DFT results

r²SCAN run on V18Cu2NiP3 in P3 finished: calculated electronic band gap = 0.00 eV
HSE run on (010) Au4CuGa surface in Cmmm, 5.4 Å film (remark: doubtful: it includes the strain energy of another functional's geometry) finished: E_surf = 0.84 J/m^2
TM run on (11-20) Pd3AuSn6 surface in R-3m, 8.8 Å film finished: calculated electronic band gap = 0.00 eV
HISS run on MnFe7 in I4/mmm finished: net magnetization = 2.91 μ_B/atom
r²SCAN+D3(BJ) run on K2BaCuN6O12 in Fmmm, neutral K-site vacancy, 44-atom cell finished: calculated largest energy gap near the Fermi level = 0.899 eV, calculated energy of the lowest unoccupied state relative to the highest occupied state = 0.000 eV
HSEsol run on thortveitite-type In2Ge2O7, W-on-In substitution, 1 in 6 (remark: doubtful: the moment doesn't fit the electron count, so bands are partly filled on this k-mesh) finished: calculated largest energy gap near the Fermi level = 3.447 eV, calculated energy of the lowest unoccupied state relative to the highest occupied state = 0.000 eV, net spin magnetisation per cell = 2.75 μ_B, largest atomic spin magnetic moment = 1.548 μ_B; vs lab value: undoped In2Ge2O7 (C2/m): band gap = 4.43 eV
r²SCAN run on (001) AgBO2 surface in C2/c, 3.8 Å film finished: valence band maximum below the vacuum level = 6.46 eV
r²SCAN run on CuZn15 in P-6m2 finished: lattice parameter a = 5.509 angstrom, unit-cell parameter c = 8.392 angstrom
r²SCAN+rVV10 run on La2CuO4 in Cmce, Cr-on-Cu substitution, 1 in 4 finished: density of states N(E) averaged over approximately EF ± 0.4 eV = 0.073 states/eV per atom, degree of spin polarisation around EF = 5.11 %, net spin magnetisation per cell = 3.001 μ_B, largest atomic spin magnetic moment = 2.459 μ_B
r²SCAN run on CoPdSi4 in R-3m, neutral Si-on-Co antisite defect, 24-atom cell finished: mean outward displacement of first-shell atoms from the defect site = 0.119 angstrom, largest displacement magnitude among host-lattice atoms = 0.124 angstrom
HSE run on K6O2ClBr in Cmmm, neutral He interstitial, 30-atom cell, from the pure elements (remark: doubtful: it includes the strain energy of another functional's geometry) finished: defect formation energy = 0.24 eV
vdW-DF3-opt2 run on A15 Ti3Ir (remark: doubtful: it includes the strain energy of another functional's geometry) finished: heat of formation = -0.59 eV per atom